{"compound": "bare, unpassivated (110) NiAl", "system": "surface Ni atom (bonded to 6 Al and 4 Ni, and to Al of the adsorbate; 0.2 Å below the adsorbate-free surface's top heavy atom) beside intact adsorbed AlHMe2, coverage 1.08 per nm²", "method": "r2SCAN+rVV10", "remark": "partly dissociated, with a bond stretched by over 18%", "shortest Ni–Al bond [Å]": 2.39, "Ni-Al bond length (max) [Å]": 2.50, "lower end of the Ni–Ni bond-length range [Å]": 2.81, "max. Ni-Ni bond distance [Å]": 2.90, "bond length between surface Ni and adsorbate Al [Å]": 2.55}